Computed values

We ran optB88-vdW//rev-vdW-DF2 on the reaction Ir(cod)(Cp)* → Ir(cod)* + (Cp)* on Ir(111) (cod: 1,5-cyclooctadiene) (remark: this method puts whole depositions too far uphill) and found that its ΔE_rxn (species adsorbed separately) is -2.79 eV.
When the reaction SiH2Cl* → SiH2* + Cl* (decomposition of an adsorbed fragment; the group's Cl moves to a surface Ge atom that is three or more bonds from its site, and its Si atom bonds to a surface Ge atom that is two bonds from its site) at the two atoms of one dimer (Ge-SiH2Cl and Ge-Cl) on Ge(001) 2×1 surface without co-adsorbates (cell cross-section 2.56 nm² parallel to the surface) is calculated with RPBE//r2SCAN+rVV10 (remark: not checked against measurements), the reaction energy to the product, at the best site found is 0.14 eV.
We ran RPBE//rev-vdW-DF2 on the reaction SiI2CH3* → SiICH3* + I* on Si-terminated PtSi(011) (axes b < a < c) (remark: not checked against measurements) and found that its ΔE_rxn (species adsorbed separately) is -0.24 eV.
We ran r2SCAN+rVV10//rev-vdW-DF2 on Rh(CH2CHCH2)2(a) → Rh(CH2CHCH2)(a) + CH2CHCH2(a), RhAl(110), Al/Rh termination (remark: this method puts whole depositions too far uphill) and found that its ΔE_rxn (species adsorbed separately) is 0.16 eV.
We ran r2SCAN+rVV10 on the reaction [CH3O]* + Hf(NMe2)4 → NMe2* + [CH3O]Hf(NMe2)3 (Hf(NMe2)4 = tetrakis(dimethylamido)hafnium) at a full inhibitor layer of trimethoxy(propyl)silane (bound by Si(nPr)(OMe)3 → SiC5H13O2* + CH3O*; 1.7 per nm²) on bare (100) face of TiN (cell footprint 1.78 nm²) (remark: not checked against measurements; other bonds change too) and found that its energy of the adsorbed products relative to the separated reactants is -0.40 eV.
When the elementary step CHCHCH2O* + * → CCHCH2O* + H* on Co(0001) is calculated with RPBE//rev-vdW-DF2 (remark: not checked against measurements), the ΔE_rxn (species adsorbed separately) is -0.22 eV.
We ran optB88-vdW//rev-vdW-DF2 on the reaction AlF* + H* → Al* + HF* on Al/Ni-terminated NiAl(110) (remark: this method puts whole depositions too far uphill) and found that its ΔE_rxn (species adsorbed separately) is 2.38 eV.
We ran optB88-vdW//rev-vdW-DF2 on the reaction Hacac* → acac* + H* on Sc/Si-terminated ScSi(010) (axes c < a < b) (Hacac: acetylacetone (enol), acac: acetylacetonate) (remark: not checked against measurements; the program warned about an electronic state) and found that its ΔE_rxn (species adsorbed separately) is -0.82 eV.
When the reaction Hf-O + H2 → Hf-H + H-O of one molecule with one Hf-O bond in glassy HfO2 (one bond chosen for product stability, 1.91 Å long, coordination 6 O at the attacked Hf and 2 Hf at the leaving O, angle at that O 140°) is calculated with PBE0-D3(BJ) on r2SCAN+rVV10 geometries (remark: the same calculation in r2SCAN+rVV10 missed its lab check on reaction energies; a learned potential made the glass; the search is unsure in glasses with a metal; the attacked bond doesn't fully break), the product-state energy with the free molecule plus empty glass as the zero of energy (negative = more stable) is 0.01 eV.
We ran RPBE//rev-vdW-DF2 on surface decomposition of CH3C(CH3)CH3* to CH3C(CH2)CH3* + H* on the Al termination of RuAl(100) (remark: not checked against measurements) and found that its ΔE_rxn (species adsorbed separately) is 0.42 eV.
We ran rev-vdW-DF2//r2SCAN+rVV10 on the reaction Hf(OtBu)4 → C16H35HfO4* + H* (by C-H scission; Hf(OtBu)4 = tetrakis(tert-butoxo)hafnium) at a full inhibitor layer of butanethiol (bound by BuSH → C4H9* + S* + ½ H2; 2.7 per nm²) on clean W(110) surface (cell footprint 1.48 nm²) (remark: not checked against measurements; the inhibitors move aside, over an unknown barrier) and found that its energy of the adsorbed products relative to the separated reactants is 0.09 eV.
We ran optB88-vdW//rev-vdW-DF2 on the elementary step CH3C* + * → CH2C* + H* on Cu(111) (remark: not checked against measurements) and found that its ΔE_rxn (species adsorbed separately) is 0.31 eV.
We ran rev-vdW-DF2 on the reaction MoHCp2* → MoCp2* + H* on Mo(321) (remark: this method puts whole depositions too far uphill) and found that its ΔE_rxn (species adsorbed separately) is -0.30 eV.
When the reaction Si-H* + Mo(NMe2)4 → Si-Mo(NMe2)3* + HNMe2 (Mo(NMe2)4 = tetrakis(dimethylamido)molybdenum) on H-terminated Si(100)-(2×1), one H per surface dimer atom (cell footprint 1.18 nm²) is calculated with rev-vdW-DF2//r2SCAN+rVV10 (remark: not checked against measurements), the overall reaction energy, separated reactants to separated products is -0.50 eV.
When the reaction La-O-H* + Hf(NMe2)4 → La-O-Hf(NMe2)3* + HNMe2 (next cycle's ligand exchange; following O-H* + LaCp3 → O-La(C5H5)2* + CpH and then O-La(C5H5)2* + H2O → O-La(C5H5)(OH)* + CpH and then O-La(C5H5)(OH)* + H2O → O-La(OH)2* + CpH; the grafted La is bonded to two O and two OH of the surface) on OH-terminated α-cristobalite SiO2(101), 4.9 single SiOH/nm² (cell cross-section 1.63 nm² parallel to the surface) is calculated with HSE06-D3(BJ)//r2SCAN+rVV10 (remark: not checked against measurements), the reaction energy ΔE, separated reactants → separated products is -1.80 eV, the reaction energy from separated reactants to adsorbed products, before desorption is -2.94 eV and the desorption energy of the gaseous product is 1.14 eV.
We ran r2SCAN+rVV10//rev-vdW-DF2 on the elementary step SiF2N(CH3)2* → SiFN(CH3)2* + F* on the Si-terminated (011) surface of IrSi (axes b < a < c) (remark: not checked against measurements) and found that its ΔE_rxn (species adsorbed separately) is -0.21 eV.
When the reaction N-[C2H6ClSi]* + HfCl4 → N-HfCl3* + [C2H6ClSi]Cl at a full inhibitor layer of dichlorodimethylsilane (bound by SiMe2Cl2 + H* → SiC2H6Cl* + HCl; 2.6 per nm²), less one molecule per cell, on a-Si3N4 with 4.3 NH2/nm² and 4.3 NH/nm² (cell footprint 1.16 nm²) is calculated with ωB97M-V//r2SCAN+rVV10 (remark: not checked against measurements; its edge-sharing tetrahedra may be unusually reactive; one patch of a glass that a learned potential made; the slab has a lower form), the overall reaction energy, separated reactants to separated products is 0.43 eV.
When the reaction WOI4* → WOI3* + I* on Si-terminated tetragonal WSi2(112) is calculated with optB88-vdW//rev-vdW-DF2 (remark: this method puts whole depositions too far uphill; the surface itself rearranges), the ΔE_rxn (species adsorbed separately) is -0.95 eV.
We ran optB88-vdW//rev-vdW-DF2 on SiH4* → SiH3* + H* on Ru(0001) precovered with 7.9 O/nm² (1.02 nm² of surface per periodic cell) (remark: not checked against measurements; it may split as it lands) and found that its ΔE_rxn (species adsorbed separately) is -0.06 eV.
When the reaction TiCpCl3* + SiI3* → TiCpCl2* + SiClI3* on Si-terminated TiSi(210) (axes b < c < a) is calculated with rev-vdW-DF2 (remark: this method puts whole depositions too far uphill; an adsorbate has partly split), the ΔE_rxn (species adsorbed separately) is 0.11 eV.
When the reaction SiPh(OMe)3 → SiPh(OMe)2* + OMe* (SiPh(OMe)3 = trimethoxy(phenyl)silane) on amorphous Al2O3 with 7.2 OH per nm² (2.22 nm² cell) is calculated with rev-vdW-DF2//r2SCAN+rVV10 (remark: not checked against measurements; a product has no bond to the surface, and might desorb; one patch of a glass that a learned potential made; the slab has a lower form), the energy of the adsorbed products relative to the separated reactants is -1.07 eV.
We ran rev-vdW-DF2 on the dissociation of Ta(NH2)F2* into Ta(NH2)F* and F* on N-terminated ε-TaN(10-11) (remark: this method puts whole depositions too far uphill) and found that its ΔE_rxn (species adsorbed separately) is -0.34 eV.
We ran r2SCAN+rVV10//rev-vdW-DF2 on ZnCl2* → ZnCl* + Cl* on Rh(111) precovered with 11.9 Zn/nm² (1.01 nm² of surface per periodic cell) (remark: this method puts whole depositions too far uphill; the surface itself rearranges; an adsorbed state may be short-lived; the layer rearranges into a higher form than its reference, and a lower one may exist; the slab's lower magnetic state isn't used) and found that its ΔE_rxn (species adsorbed separately) is 0.10 eV.
When the reaction PH2C(CH3)3(g) → PHC(CH3)3* + H* (dissociative adsorption) at the two atoms of one dimer (bare As and bare As) on clean GaAs(001)-c(4×4)β surface (at the center dimer of a dimer block, 1.28 nm² supercell) is calculated with HSE06-D3(BJ)//r2SCAN+rVV10 (remark: not checked against measurements; other bonds change too), the reaction energy relative to the separated reactants is 0.76 eV.